First-principles data

r2SCAN gives N on O's site next to S on O's site in α-quartz SiO2 [P3221] (remark: the host may rearrange around N_O–S_O(+3); N_O–S_O(+3) may not be converged; the host may rearrange around N_O–S_O(+2)) a transition level above valence band (+3/+2) of -0.64 eV.
r2SCAN predicts that an indium substitutional on gallium adjacent to a lithium substitutional on gallium in α-gallium nitride has a transition level above valence band (+1/0) of -0.15 eV, a transition level above valence band (0/-1) of 0.27 eV and a transition level above valence band (-1/-2) of 0.76 eV.
HSE06 predicts that a carbon substitutional on oxygen in Nb$_{3}$AgO$_{8}$ [Ibam, orthorhombic] (8j, frac. coords. 0.01 0.17 0) (remark: further charges may be stable) has a transition level above valence band (+4/+2) of 2.22 eV, a transition level below conduction band (+4/+2) of 0.82 eV, a transition level above valence band (+2/-2) of 2.26 eV and a transition level below conduction band (+2/-2) of 0.78 eV.
DD-RSH-CAM gives an antimony substitutional on tellurium in In$_{2}$TeSe$_{4}$ [I4/m, tetragonal] a transition level above valence band (+1/0) of 1.22 eV, a transition level below conduction band (+1/0) of 0.97 eV, a transition level above valence band (0/-1) of 1.83 eV and a transition level below conduction band (0/-1) of 0.36 eV.
HSE06 predicts that La on Al's site in α-Al2O3 [R-3c] has a transition level above valence band (+2/+1) of 0.55 eV, a transition level below conduction band (+2/+1) of 7.54 eV, a transition level above valence band (+1/0) of 0.73 eV and a transition level below conduction band (+1/0) of 7.36 eV.
r²SCAN with HSE06 band edges predicts that an oxygen-on-phosphorus antisite defect in ZnLaPO [P4/nmm, tetragonal] has a transition level above valence band (+1/-1) of 1.12 eV and a transition level below conduction band (+1/-1) of 0.31 eV.
r²SCAN+rVV10 with HSE06 band edges predicts that a hydrogen interstitial in ZnSr$_{2}$P$_{2}$ [Cmc2$_{1}$, orthorhombic] has a transition level above valence band (+1/-1) of 0.79 eV and a transition level below conduction band (+1/-1) of 0.76 eV.
HSE06 gives interstitial Lu in M-type LuTaO4 [C2/c] a transition level above valence band (-2/-3) of 5.57 eV and a transition level below conduction band (-2/-3) of 0.15 eV.
HSE06 gives the oxygen self-interstitial in zincospiroffite (Zn$_{2}$Te$_{3}$O$_{8}$) (remark: further charges may be stable) a transition level above valence band (0/-2) of 2.71 eV and a transition level below conduction band (0/-2) of 2.04 eV.
HSE06 predicts that interstitial Al in Cs3Al2Sb3 [P21/m] has a transition level above valence band (+2/+1) of 0.12 eV, a transition level below conduction band (+2/+1) of 1.14 eV, a transition level above valence band (+1/0) of 1.04 eV and a transition level below conduction band (+1/0) of 0.22 eV.
HSE06 gives a potassium substitutional on barium in double perovskite MoZnBa$_{2}$O$_{6}$ a transition level above valence band (+1/-1) of 0.80 eV and a transition level below conduction band (+1/-1) of 2.82 eV.
HSE06 gives a lithium substitutional on calcium in InCaF$_{5}$ [C2/c, monoclinic] (remark: further charges may be stable) a transition level above valence band (0/-1) of 1.17 eV and a transition level below conduction band (0/-1) of 6.20 eV.
r²SCAN with HSE06 band edges predicts that Si on Ge's site in alpha-PbO2-type GeO2 [Pbcn] has a transition level above valence band (+1/0) of 0.79 eV and a transition level below conduction band (+1/0) of 3.19 eV.
HSE06 gives a cobalt substitutional on zirconium in zirconia [P4$_{2}$/nmc, tetragonal] (remark: further charges may be stable) a transition level above valence band (+3/-1) of 1.32 eV, a transition level below conduction band (+3/-1) of 4.41 eV, a transition level above valence band (-1/-2) of 2.04 eV and a transition level below conduction band (-1/-2) of 3.69 eV.
HSE06 gives Sc on Mg's site in MgSc2S4 [Fd-3m] a transition level above valence band (+1/0) of 2.59 eV and a transition level below conduction band (+1/0) of 0.04 eV.
HSE06 gives a selenium monovacancy in InAgSeS [Cc, monoclinic] a transition level above valence band (+2/0) of 0.38 eV and a transition level below conduction band (+2/0) of 0.84 eV.
r²SCAN with HSE06 band edges predicts that a nitrogen substitutional on oxygen in ScVO$_{8}$Se$_{2}$ [P2$_{1}$/c, monoclinic] (Wyckoff position 4e at (0.5, 0.57, 0.97)) has a transition level above valence band (+2/+1) of 0.51 eV, a transition level below conduction band (+2/+1) of 3.45 eV, a transition level above valence band (+1/0) of 0.84 eV, a transition level below conduction band (+1/0) of 3.12 eV, a transition level above valence band (0/-1) of 1.57 eV and a transition level below conduction band (0/-1) of 2.39 eV.
HSE06 gives a sulfur monovacancy in Au$_{2}$SrS$_{2}$ [I4$_{1}$/amd, tetragonal] (remark: further charges may be stable) a transition level above valence band (+2/0) of 0.21 eV, a transition level below conduction band (+2/0) of 2.22 eV, a transition level above valence band (0/-2) of 2.19 eV and a transition level below conduction band (0/-2) of 0.24 eV.
r²SCAN+rVV10 with HSE06 band edges predicts that a hydrogen interstitial in hafnium trisulfide [P2$_{1}$/m, monoclinic] has a transition level above valence band (+1/-1) of 1.03 eV and a transition level below conduction band (+1/-1) of 0.94 eV.
r²SCAN with HSE06 band edges predicts that a cadmium-on-sulfur antisite defect in Cd$_{2}$MgS$_{3}$ [Imm2, orthorhombic] (2b site (0, 0.5, 0.27)) has a transition level above valence band (+3/+2) of 0.26 eV and a transition level below conduction band (+3/+2) of 2.52 eV.
DD-RSH-CAM gives the oxygen self-interstitial in antipolar orthorhombic hafnium oxide (remark: further charges may be stable) a transition level above valence band (+2/0) of 1.68 eV, a transition level below conduction band (+2/0) of 5.32 eV, a transition level above valence band (0/-2) of 3.30 eV and a transition level below conduction band (0/-2) of 3.70 eV.
HSE06 predicts that a lanthanum substitutional on calcium in cubic antiperovskite Ca$_{3}$GeO has a transition level above valence band (+1/0) of 0.49 eV and a transition level below conduction band (+1/0) of 0.00 eV.
r²SCAN with HSE06 band edges gives a sulfur-on-mercury antisite defect in BeHgS$_{2}$ [I$\bar{4}$2d, tetragonal] a transition level above valence band (-1/-2) of 2.01 eV and a transition level below conduction band (-1/-2) of 0.48 eV.
PBE0 gives N on O's site next to a vacancy of O in InGaZnO4 [P2/m] (an ordered alloy) (remark: N_O–v_O(+6) may not be converged; the host may rearrange around N_O–v_O(+4); N_O–v_O(+4) may not be converged) a transition level above valence band (+6/+4) of 0.93 eV.